First-principles data

| compound | space group | method | HSE06 refractive index | birefringence at the HSE06 level | experimental value |
|---|---|---|---|---|---|
| karrooite (MgTi2O5) | Cmcm | HSE06, on the structure from r2SCAN, of the electrons alone, at long wavelengths | 2.072 | 0.107 | refractive index 2.11 (at 589 nm, least principal value) |